Simulation summary

Crystal & Symmetry & System & Theory & Remark & Result \\
\hline
W6NiGa & Pm-3 & +1.2% biaxial strain in the (110) plane & OFR2 & - & mean density of states in a window of roughly ±0.2 eV centred on EF 0.579 states/eV per atom \\
SbBSe & R-3m, #166 & - & r²SCAN+rVV10 & - & mean density of states in a window of roughly ±0.2 eV centred on EF 0.125 states/eV per atom \\
Mn3FeAl4 & P4/mmm & -4.5% uniaxial strain along [001] & PBEsol+SOC & - & mean density of states in a window of roughly ±0.2 eV centred on EF 0.893 states/eV per atom; maximum site-projected spin moment 2.016 Bohr magnetons; maximum on-site orbital magnetic moment (absolute value) 0.053 Bohr magnetons \\
AsS2 & P63/mmc, #194 & - & HSE06+D3(BJ) & doubtful: it relaxed to a cell whose proportions differ from the given one's by over 8% & mean density of states in a window of roughly ±0.2 eV centred on EF 0.326 states/eV per atom; E − E(C2/m) 446.2 meV/atom \\
Ti3Co2Cu2 & I4/mmm, #139 & - & PBEsol & doubtful & mean density of states in a window of roughly ±0.2 eV centred on EF 0.795 states/eV per atom \\
TiV2N & P4/nmm, #129 & - & PBEsol & - & mean density of states in a window of roughly ±0.2 eV centred on EF 0.743 states/eV per atom; Voigt–Reuss–Hill shear modulus 87.96 GPa; Young's modulus E in the Hill approximation 234.0 GPa; second-order elastic constant C11 363.6 GPa; second-order elastic constant C12 181.4 GPa; second-order elastic constant C13 149.0 GPa \\
WAu3 & Pmmn, #59 & +1.5% uniaxial strain along [010], other dimensions held & PBEsol & - & mean density of states in a window of roughly ±0.2 eV centred on EF 1.084 states/eV per atom; total energy per atom referenced to zero strain 2.940 meV/atom; tension-positive uniaxial stress 3.666 GPa \\
Ta4NbMo5 & P4/mmm & - & r²SCAN-L & - & mean density of states in a window of roughly ±0.2 eV centred on EF 0.687 states/eV per atom \\
BaCa2Sn & Cmcm, #63 & +1.6% biaxial strain in the (001) plane, other dimensions held & BEEF-vdW & - & mean density of states in a window of roughly ±0.2 eV centred on EF 0.510 states/eV per atom \\
In2Sn7 & P-31m & +0.5% biaxial strain in the (0001) plane & PBEsol & - & mean density of states in a window of roughly ±0.2 eV centred on EF 0.448 states/eV per atom; avg. in-plane stress (+ = tension) 0.556 GPa \\
Co7Pt & Fmm2, #42 & - & LDA & - & mean density of states in a window of roughly ±0.2 eV centred on EF 0.888 states/eV per atom; spin polarization near EF -53.70 %; maximum site-projected spin moment 1.668 Bohr magnetons \\
NbCu3 & Pm-3m, #221 & on the lattice of NbRu3 & r²SCAN & doubtful & mean density of states in a window of roughly ±0.2 eV centred on EF 0.843 states/eV per atom; maximum site-projected spin moment 1.212 Bohr magnetons \\